Computed values

crystal & symmetry & system & expt. & functional & remark & result \\
\hline
MnPSe4 & No. 12 & 2D form, 1 layer thick & - & HSE12s & - & DOS within ~0.2 eV of E_F 0.336 states/eV per atom; spin polarization near the Fermi level 13.08 %; maximum atom-resolved spin moment 3.899 μ_B \\
Pt3RhSr2Si4 & No. 115 & neutral Pt vacancy (4-fold site), 30-atom supercell & - & AM05 & - & DOS within ~0.4 eV of E_F 0.487 states/eV per atom \\
CrB-type zirconium monosilicide(100) surface & - & 5.6 Å slab & - & TM & - & DOS within ~0.2 eV of E_F 0.767 states/eV per atom \\
Mn3Ge & No. 221 & substitutional Pt impurity at the Ge site, 1/8 substitution & - & DFT-PBEsol & - & DOS within ~0.4 eV of E_F 1.172 states/eV per atom; spin polarization near the Fermi level 37.37 %; total magnetization of the cell 36.97 μ_B; maximum atom-resolved spin moment 1.758 μ_B \\
FeSi2 (iron disilicide) & No. 64 & - & band gap 0.85 eV (orthorhombic β, 298 K, direct) & DD-r2SCANH & - & theoretical maximum bandgap in the neighbourhood of the Fermi energy 1.220 eV; theoretical gap between the highest occupied and lowest unoccupied levels 1.220 eV \\
ordered Mg2IrGe0.5Si0.5(11-20) surface & No. 187 & 8.4 Å slab & - & r2SCAN+SOC & - & DOS within ~0.2 eV of E_F 0.355 states/eV per atom \\
NbTi5(010) surface & No. 38 & 9.8 Å slab & - & r2SCAN+SOC & doubtful: it includes the strain energy of another functional's geometry & γ_surf 2.0 J/m² \\
Ga4V & No. 229 & - & - & DFT (r2SCAN) & - & formation energy per atom -0.1 eV per atom \\
B4CO4(110) surface & No. 82 & 4.0 Å slab & - & GW (G0W0 from r2SCAN) & - & theoretical direct band gap 7.606 eV \\
TaZrS4 & P2/m & P substituting for S (next to 2 Ta and 1 Zr), 1 in 16 & - & HSE06+D3(BJ) & doubtful: the average over energy may be far from the value at the Fermi level itself, and can even change the other way & DOS within ~0.4 eV of E_F 0.281 states/eV per atom \\
Cu3AsSe4 & No. 215 & - & Cu3AsSe4 (I-42m): formation enthalpy -157.2 kJ/mol (298 K, EMF) & hybrid DFT (HSE06) & - & formation energy per atom -0.2 eV per atom \\
Zr2MoB6 & P6/mmm & - & - & DFT-PBEsol & - & DOS within ~0.2 eV of E_F 0.432 states/eV per atom; arithmetic mean of the Voigt and Reuss shear moduli 194.3 GPa; VRH Young's modulus 469.4 GPa; elastic modulus C11 571.6 GPa; elastic modulus C12 68.75 GPa; elastic modulus C13 198.6 GPa \\